{"compound": "(001)-oriented NiFe surface", "space_group": "No. 141", "system": "12.4 Å film", "method": "BEEF-vdW", "remark": "doubtful", "density of states within about 0.2 eV of the Fermi energy [states/eV per atom]": 1.005, "spin polarization near the Fermi level [%]": -80.18}
{"compound": "Mg4In4Sn", "space_group": "No. 139", "method": "v2-sregTM", "density of states within about 0.2 eV of the Fermi energy [states/eV per atom]": 0.439}
{"compound": "(101)-oriented Sr4Zn surface", "space_group": "No. 87", "system": "11.2 Å film", "method": "r2SCAN meta-GGA", "density of states within about 0.2 eV of the Fermi energy [states/eV per atom]": 1.200}
{"compound": "(0001)-oriented Ag3Zn3In surface", "space_group": "No. 176", "system": "11.6 Å film", "method": "HSE06 hybrid DFT", "density of states within about 0.2 eV of the Fermi energy [states/eV per atom]": 0.232}
{"compound": "(110)-oriented Pd3CuZn surface", "space_group": "No. 63", "system": "7.9 Å film", "method": "r²SCAN+SOC", "remark": "doubtful", "density of states within about 0.2 eV of the Fermi energy [states/eV per atom]": 0.402}
{"compound": "HgBi2", "space_group": "P-3m1", "method": "r2SCAN meta-GGA", "density of states within about 0.2 eV of the Fermi energy [states/eV per atom]": 0.253}
{"compound": "(111)-oriented IrRh3 surface", "space_group": "No. 221", "system": "10.9 Å film", "method": "DFT (PBEsol)", "density of states within about 0.2 eV of the Fermi energy [states/eV per atom]": 1.454}
{"compound": "(110)-oriented RuCuAl2 surface", "space_group": "No. 225", "system": "10.5 Å film", "method": "vdW-DF-C09", "density of states within about 0.2 eV of the Fermi energy [states/eV per atom]": 0.413}
{"compound": "SrMgPd2", "space_group": "No. 166", "method": "HSE03", "density of states within about 0.2 eV of the Fermi energy [states/eV per atom]": 0.353, "mean Fermi speed [10⁵ m/s]": 7.372}
{"compound": "CaAgGe2", "system": "(010) film, about 8 Å thick (on the ordered crystal's own axes)", "method": "r2SCAN meta-GGA", "density of states within about 0.2 eV of the Fermi energy [states/eV per atom]": 0.424}
{"compound": "ScPd6Ga2", "space_group": "C2/m", "method": "HISS", "density of states within about 0.2 eV of the Fermi energy [states/eV per atom]": 0.294}
{"compound": "Sr3Rh4Zn2", "system": "slab model of the (001) surface, about 8 Å thick (on the ordered crystal's own axes), with Pd for the outermost Rh", "method": "DFT (PBEsol)", "remark": "doubtful", "density of states within about 0.2 eV of the Fermi energy [states/eV per atom]": 0.749}
{"compound": "(110)-oriented Y4HfN5 surface", "space_group": "No. 87", "system": "16.0 Å film", "method": "r²SCAN+SOC", "density of states within about 0.2 eV of the Fermi energy [states/eV per atom]": 0.234}
{"compound": "Sr2Pd2Ga", "space_group": "No. 15", "method": "DFT (PBEsol)", "density of states within about 0.2 eV of the Fermi energy [states/eV per atom]": 0.356, "Voigt–Reuss–Hill shear modulus [GPa]": 26.25, "Young's modulus E in the Hill approximation [GPa]": 68.47, "ν_VRH": 0.304, "polycrystalline P-wave velocity [km/s]": 3.776, "polycrystalline transverse sound velocity [km/s]": 2.004}
{"compound": "(110)-oriented Ti3GaC surface", "space_group": "No. 12", "system": "11.8 Å film", "method": "DFT (PBEsol)", "density of states within about 0.2 eV of the Fermi energy [states/eV per atom]": 0.809}
{"compound": "CaMgAuAl", "space_group": "No. 12", "method": "r2SCAN meta-GGA", "density of states within about 0.2 eV of the Fermi energy [states/eV per atom]": 0.404}
{"compound": "(11-20)-oriented SrNiAl2 surface", "space_group": "No. 160", "system": "6.3 Å film", "method": "r²SCAN+rVV10", "density of states within about 0.2 eV of the Fermi energy [states/eV per atom]": 0.740}
{"compound": "Au5CuBi4", "space_group": "I4", "system": "(110) surface, 18.2 Å film", "method": "DFT (PBEsol)", "density of states within about 0.2 eV of the Fermi energy [states/eV per atom]": 0.455}
{"compound": "MoAl", "system": "slab model of the (100) surface, about 8 Å thick, with Si for the outermost Al", "method": "vdW-DF-cx", "density of states within about 0.2 eV of the Fermi energy [states/eV per atom]": 0.747}
{"compound": "(010)-oriented Ca3Mg2In3 surface", "space_group": "No. 71", "system": "4.9 Å film", "method": "HSE06 hybrid DFT", "remark": "doubtful", "density of states within about 0.2 eV of the Fermi energy [states/eV per atom]": 0.286}
{"compound": "CaMg2Rh", "space_group": "Pnma", "system": "(010) surface, 3.9 Å film", "method": "HSE06 hybrid DFT", "density of states within about 0.2 eV of the Fermi energy [states/eV per atom]": 0.375}
{"compound": "(001)-oriented ScNb2O6 surface", "space_group": "No. 14", "system": "5.7 Å film", "method": "HSE06 hybrid DFT", "density of states within about 0.2 eV of the Fermi energy [states/eV per atom]": 0.176}
{"compound": "(110)-oriented HfZrAg surface", "space_group": "No. 107", "system": "6.8 Å film", "method": "DFT (PBEsol)", "density of states within about 0.2 eV of the Fermi energy [states/eV per atom]": 1.540}
{"compound": "(11-20)-oriented Co4NiCu surface", "space_group": "No. 156", "system": "7.4 Å film", "method": "HSE06 hybrid DFT", "remark": "doubtful: the run may have ended in a false, metastable or unconverged electronic or spin state", "density of states within about 0.2 eV of the Fermi energy [states/eV per atom]": 0.243, "spin polarization near the Fermi level [%]": 15.80, "largest atomic spin magnetic moment [μB]": 2.184}